Calculations on an O atom (bonded to 1 In and 2 Ga; 3.43 Å from the defect) at an O vacancy (charge +2; the missing O was bonded to 1 In and 2 Ga; nearest metals Ga at 1.9 Å, Ga at 2.2 Å, In at 2.3 Å, Zn at 2.8 Å and Zn at 2.9 Å) in amorphous InGaZnO4 with r²SCAN (remark: not checked against measurements; a learned potential made the glass; without the cell's charged background, about 0.2 eV higher per unit of positive charge; with the core hole its sign may differ) yield an initial-state O 1s core-level binding energy shift relative to the O average in the defect-free film of 0.17 eV and an O 1s BE shift (initial state only, same atom, defective minus pristine) of -0.25 eV.
With r²SCAN, we obtain for an O atom (bonded to 4 In; to 3 In without the defect; 3.80 Å from the defect) at an O vacancy holding one H (charge -1; as H on metal; the missing O was bonded to 3 In and 1 Ga; nearest metals In at 1.7 Å, Ga at 2.2 Å, In at 2.2 Å, Ga at 2.5 Å and Ga at 3.5 Å) in amorphous oxide of In and Ga in the atomic ratio 2:1 (remark: not checked against measurements; a learned potential made the glass; metals trap two of the electrons, and in HSE06 such forms are almost never as stable as charge +1; without the cell's charged background, about 0.2 eV higher per unit of positive charge; with the core hole its sign may differ) an initial-state O 1s core-level binding energy shift relative to the O average in the defect-free film of -0.24 eV and an O 1s BE shift (initial state only, same atom, defective minus pristine) of 0.36 eV.